We ran DFT (r2SCAN) on near-interface Sn_In plus F in an a-HfO2/a-In2O3 stack (6.6 Å deep in a-In2O3, measured from interface 1) (remark: one site in one model; includes a wider rearrangement of the stack; not checked against measurements) and found that its Eb(F) referenced to F interstitial 5.8 Å inside a-In2O3, bound > 0, EF = EC of a-In2O3 is -0.62 eV.